Calculated properties

- GeCO4 (P4/nbm), constrained to the PbCO4 lattice: LDA density of states within about 0.4 eV of the Fermi energy 0.634 states/eV per atom
- CrPd3Co2O6 (C2/m), (001) biaxial strain, ε∥ = +1.5%, ε⊥ = 0: PBEsol density of states within about 0.4 eV of the Fermi energy 0.384 states/eV per atom, spin polarization near the Fermi level 15.42 %, largest local magnetic moment (spin contribution) 2.195 μB, elastic strain energy 6.038 meV per atom, mean biaxial stress (tension positive) 6.026 GPa
- Fe2CrO4 (Imma): r2SCAN density of states within about 0.4 eV of the Fermi energy 0.447 states/eV per atom, spin polarization near the Fermi level 15.62 %, largest local magnetic moment (spin contribution) 3.777 μB
- WTa3O8 (Cmmm), +3% equibiaxial strain in (001): PBE density of states within about 0.4 eV of the Fermi energy 0.420 states/eV per atom, elastic strain energy 30.75 meV per atom, mean biaxial stress (tension positive) 14.11 GPa
- HfCo6Ge3Si3 (P-6m2), at 6 GPa: WC density of states within about 0.4 eV of the Fermi energy 0.623 states/eV per atom
- Ba2YBiO6 (P4/mmm), P4/mmm order with 33% unlike pairs: LDA (remark: doubtful) density of states within about 0.4 eV of the Fermi energy 0.164 states/eV per atom
- B2NAs (P3m1): GFN1-xTB (tight binding) density of states within about 0.4 eV of the Fermi energy 0.225 states/eV per atom
- ordered Zr0.5Ti0.5Si (Pmc2_1): LAK density of states within about 0.4 eV of the Fermi energy 0.320 states/eV per atom
- TaWMo2S8 (Pmm2), uniaxially strained by +1.2% along [100]: PBE density of states within about 0.4 eV of the Fermi energy 0.215 states/eV per atom
- Pu2C3-type La2C3, uniaxially strained by -0.5% along [111]: PBEsol (remark: doubtful: the cells may differ in a second way, such as a distortion that only some of them made, so their differences needn't come from the stated change) density of states within about 0.4 eV of the Fermi energy 0.490 states/eV per atom
- Co6Pd (P-3m1), +0.75% biaxial strain in the (0001) plane: PBEsol (remark: doubtful) density of states within about 0.4 eV of the Fermi energy 0.967 states/eV per atom, spin polarization near the Fermi level -54.11 %
- TaWMoAsP2 (Cm): LDA density of states within about 0.4 eV of the Fermi energy 0.416 states/eV per atom
- Zr5Bi3Sb (P6_3/mcm): WC density of states within about 0.4 eV of the Fermi energy 0.654 states/eV per atom
- AuInTe2 (I4/mcm): PBEsol density of states within about 0.4 eV of the Fermi energy 0.578 states/eV per atom
- Sn3Cd3SeS2Te3 (Cm): rev-vdW-DF2 density of states within about 0.4 eV of the Fermi energy 0.145 states/eV per atom
- VNBr (P-3m1): PBE+D3(BJ) density of states within about 0.4 eV of the Fermi energy 0.695 states/eV per atom, spin polarization near the Fermi level 26.23 %, largest local magnetic moment (spin contribution) 0.799 μB
- Si5C7 (Amm2), at 0.5 GPa: LDA (remark: doubtful) density of states within about 0.4 eV of the Fermi energy 0.175 states/eV per atom
- CaMnSnO4 (Imma), +1% uniaxial strain along [100]: LDA (remark: doubtful) density of states within about 0.4 eV of the Fermi energy 0.153 states/eV per atom, spin polarization near the Fermi level 57.03 %
- Ru5NiGe3Si3 (Imm2), under uniaxial strain of +2.4% in the [010] direction, other dimensions fixed: rSCAN density of states within about 0.4 eV of the Fermi energy 0.408 states/eV per atom
- TiMn2 Laves phase, +2% equibiaxial strain in (0001): PBE density of states within about 0.4 eV of the Fermi energy 1.385 states/eV per atom, elastic strain energy 10.42 meV per atom, mean biaxial stress (tension positive) 6.444 GPa
- Hf4Co7Ge6 (Im-3m), -2.4% equibiaxial strain in (110): r2SCAN (remark: doubtful: the average over energy may be far from the value at the Fermi level itself, and can even change the other way) density of states within about 0.4 eV of the Fermi energy 0.380 states/eV per atom
- VTi3Si8 (Pmm2): PBE density of states within about 0.4 eV of the Fermi energy 0.375 states/eV per atom
- ordered W0.5Mo0.5N (Cc), +1.5% equibiaxial strain in (010): TPSS density of states within about 0.4 eV of the Fermi energy 0.359 states/eV per atom
- Tm4MgHgS8 (F-43m), on the lattice of Tm4CdHgS8: LDA (remark: doubtful) density of states within about 0.4 eV of the Fermi energy 2.091 states/eV per atom, spin polarization near the Fermi level -90.68 %
- CoZnO2 (P3m1), -2.4% equibiaxial strain in (0001): PBEsol (remark: doubtful) density of states within about 0.4 eV of the Fermi energy 0.570 states/eV per atom, spin polarization near the Fermi level -69.74 %
- Hf3Nb2Te10 (P-3m1): PBE+D3(BJ) (remark: doubtful: the average over energy may be far from the value at the Fermi level itself, and can even change the other way) density of states within about 0.4 eV of the Fermi energy 0.456 states/eV per atom
- CdMnTe2 (C2/m): PBE density of states within about 0.4 eV of the Fermi energy 0.383 states/eV per atom, largest local magnetic moment (spin contribution) 4.087 μB
- W3Mo5N8 (P3m1): optB88-vdW (remark: doubtful: the average over energy may be far from the value at the Fermi level itself, and can even change the other way) density of states within about 0.4 eV of the Fermi energy 0.399 states/eV per atom
- Sn2NbMo2S10 (P-3m1): rVV10 density of states within about 0.4 eV of the Fermi energy 0.422 states/eV per atom
- La2IrIn8 (P4/mmm): r2SCAN+rVV10 density of states within about 0.4 eV of the Fermi energy 0.380 states/eV per atom
- B3Al3PSb5 (P3m1): LDA density of states within about 0.4 eV of the Fermi energy 0.108 states/eV per atom
- Mo3ReS8 (Pmm2), uniaxially strained by -3% along [100]: GFN1-xTB (tight binding) (remark: doubtful: it relaxed to a cell whose proportions differ from the given one's by over 8%) density of states within about 0.4 eV of the Fermi energy 0.241 states/eV per atom, elastic strain energy 5.775 meV per atom, uniaxial stress (tension positive) -3.395 GPa